At the r2SCAN-L level, TiNbGa2 (space group P4/mmm) shows a density of states within about 0.2 eV of the Fermi energy of 0.481 states/eV per atom and a mean carrier speed at the Fermi energy of 5.124 10⁵ m/s.
At the GGA-PBEsol level, TaCo2Ga (space group Fm-3m) (-3.6% biaxial strain parallel to (001), zero out-of-plane strain) shows a density of states within about 0.2 eV of the Fermi energy of 0.656 states/eV per atom, a mean carrier speed at the Fermi energy of 2.525 10⁵ m/s, a spin polarization near the Fermi level of -1.78 %, a maximum site-projected spin moment of 0.801 μ_B, a strain energy of 53.58 meV/atom and a mean biaxial stress (tension positive) of -19.38 GPa.
At the MS0 level, Sc3Se2S (space group Immm) (under uniaxial strain of +2% in the [001] direction) shows a density of states within about 0.2 eV of the Fermi energy of 0.519 states/eV per atom, a strain energy of 2.188 meV/atom and a longitudinal stress in uniaxial tension (+) or compression (−) of 2.087 GPa.
At the r2SCAN+SOC level, Zr3Ti3Sn2P (space group P-62m) (on the lattice of Zr3Ti3Ge2P) shows a density of states within about 0.2 eV of the Fermi energy of 0.309 states/eV per atom.
According to GGA-PBEsol, V4Cr2N3 (space group C2) has a density of states within about 0.2 eV of the Fermi energy of 0.842 states/eV per atom, a Hill shear modulus of 154.3 GPa, a Young's modulus (Voigt–Reuss–Hill average) of 394.9 GPa, a Hill-averaged Poisson ratio of 0.280, a polycrystalline longitudinal elastic wave velocity vl of 8.790 km s⁻¹ and a transverse sound velocity vt of the polycrystalline aggregate of 4.858 km s⁻¹.
According to r²SCAN, YCu2P2 (space group P-3m1) has a density of states within about 0.2 eV of the Fermi energy of 0.468 states/eV per atom, a free-carrier plasma energy averaged over all directions of 4.829 eV, a Drude ħω_p (ab-plane component) of 4.903 eV, an ωp ∥ c of 4.677 eV, a ⟨ρλ⟩ (orientational average) of 12.62 10⁻¹⁶ Ω m² and a bulk resistivity × MFP, basal plane of 12.72 10⁻¹⁶ Ω m².
At the HSE level, SrPt2Hg3 (space group P6/mmm) (with the lattice vectors of SrPt2Zn3) shows a density of states within about 0.2 eV of the Fermi energy of 0.347 states/eV per atom.
At the HSE level, BaMnAs (space group P4/nmm) (with the lattice vectors of BaMnP) shows a density of states within about 0.2 eV of the Fermi energy of 0.189 states/eV per atom, a spin polarization near the Fermi level of -6.89 % and a maximum site-projected spin moment of 4.211 μ_B.
According to r²SCAN, Ti4GaPb (space group P-6m2) has a density of states within about 0.2 eV of the Fermi energy of 0.925 states/eV per atom.
According to r²SCAN, NbVMo2 (space group Fm-3m) has a density of states within about 0.2 eV of the Fermi energy of 0.653 states/eV per atom, a mean carrier speed at the Fermi energy of 6.830 10⁵ m/s, a Hill shear modulus of 72.59 GPa, a Young's modulus (Voigt–Reuss–Hill average) of 196.9 GPa, a C11 of 387.6 GPa and a C12 of 149.6 GPa.
According to r2SCAN+rVV10, PdZn (space group P213) has a density of states within about 0.2 eV of the Fermi energy of 0.379 states/eV per atom.
According to vdW-DF3-opt2, PdPt (space group R-3m) has a density of states within about 0.2 eV of the Fermi energy of 1.971 states/eV per atom and a mean carrier speed at the Fermi energy of 3.283 10⁵ m/s.